Calculations on Sm2As4O9 [P-1] with PBE0 (remark: 4f moments left out) yield a net magnetic moment μ of 0.00 μB/atom. Calculations on NiSi26C27 [F-43m, cubic] with r2SCAN yield a net magnetic moment μ of 0.00 μB/atom.